Cd4ZnS5 (space group R3m) (+0.8% (0001) biaxial strain) was studied in DFT (r2SCAN), where its average electron effective mass equals 0.16 m₀. Within DSH, KClF6 (space group R-3m) (+1.6% biaxial strain in the (11-20) plane, other dimensions held) is found to have a theoretical lowest direct bandgap of 7.211 eV. Within rVV10, UO2Br (space group Cmcm) (uniaxially strained by +2.4% along [100]) is found to have a largest atomic spin magnetic moment of 0.887 μB, an energy difference ΔE with respect to the unstrained lattice of 12.07 meV/atom and a uniaxial stress (+ tensile, − compressive) of 7.424 GPa. TiCoGe (space group P63/mmc) was studied in hybrid DFT (HSE06), where its volume per atom equals 13.0 A^3/atom.